DFT results

r2SCAN meta-GGA predicts that Mg segregant at the N-terminated Mo(110)/WC-type TaN(0001) coincidence interface (most stable site, one solute atom per 1.05 nm², matched at 15:14 surface cells, rotated by 0.4°, TaN strained by 1.4% and -0.7%) (remark: an idealized interface, with no sites tried inside the TaN) has a shortest Mg-N distance from the solute of 2.15 Å, a shortest Mg-Mo distance from the solute of 2.72 Å, a shortest Mg-Ta distance from the solute of 2.76 Å, a Bader charge of the Mg solute of 1.64 e and a Voronoi volume of the Mg solute of 14.3 Å³.